Simulation summary

Formula; Symmetry; Functional; Result
La₃AgSiSe₇; No. 173; r²SCAN; "rms displacement at 298 K (Se, c) 0.096 Å; rms displacement at 298 K (Se, perpendicular to c) 0.097 Å"
ZnPtIrO6; P-31c; r²SCAN; "rms displacement at 298 K (Zn, c) 0.096 Å; rms displacement at 298 K (Zn, perpendicular to c) 0.085 Å; rms displacement at 298 K (Pt, c) 0.072 Å; rms displacement at 298 K (Pt, perpendicular to c) 0.055 Å; rms displacement at 298 K (Ir, c) 0.073 Å; rms displacement at 298 K (Ir, perpendicular to c) 0.055 Å"
In₅S₅Br; No. 31; r²SCAN; "rms displacement at 298 K (Br, a) 0.119 Å; rms displacement at 298 K (Br, b) 0.122 Å; rms displacement at 298 K (Br, c) 0.140 Å"
BaGa2Se2S2; Cccm; r2SCAN+rVV10; "rms displacement at 298 K (Se, a) 0.101 Å; rms displacement at 298 K (Se, b) 0.101 Å; rms displacement at 298 K (Se, c) 0.124 Å; rms displacement at 298 K (S, a) 0.106 Å; rms displacement at 298 K (S, b) 0.123 Å; rms displacement at 298 K (S, c) 0.109 Å"
Sr₂(CN₂)Cl₂; No. 12; r²SCAN; "rms displacement at 298 K (N, a) 0.094 Å; rms displacement at 298 K (N, b) 0.119 Å; rms displacement at 298 K (N, c) 0.116 Å; rms displacement at 298 K (Cl, a) 0.109 Å; rms displacement at 298 K (Cl, b) 0.134 Å; rms displacement at 298 K (Cl, c) 0.118 Å"
Pb₂OClF; No. 67; r²SCAN; "rms displacement at 298 K (Cl, a) 0.149 Å; rms displacement at 298 K (Cl, b) 0.176 Å; rms displacement at 298 K (Cl, c) 0.143 Å; rms displacement at 298 K (F, a) 0.135 Å; rms displacement at 298 K (F, b) 0.149 Å; rms displacement at 298 K (F, c) 0.119 Å"
Co(H₂PO₄)₂·2H₂O; No. 14; r2SCAN+U+rVV10; "rms displacement at 298 K (Co, a) 0.093 Å; rms displacement at 298 K (Co, b) 0.085 Å; rms displacement at 298 K (Co, c) 0.089 Å; rms displacement at 298 K (H, a) 0.162 Å; rms displacement at 298 K (H, b) 0.162 Å; rms displacement at 298 K (H, c) 0.154 Å"
AgGaSnS₄; No. 82; r2SCAN+rVV10; "rms displacement at 298 K (S, c) 0.127 Å; rms displacement at 298 K (S, perpendicular to c) 0.120 Å"